First-principles data

transition-state theory on r2SCAN+rVV10 gives the reaction Ru(CO)3(dmbd·H)* + H2 → Ru(CO)2(dmbd·H)(H2)* + CO on TiN(111), with a full layer of O in the places of the next N, and H on one O in three, carrying the product of O-H* + Ru(dmbd)(CO)3 → O-Ru(CO)3(dmbd·H)* (0.93 nm² cell, gas at 10 Pa) (remark: not checked against measurements) a log10 of the reaction probability per collision (250 °C) of -7.3.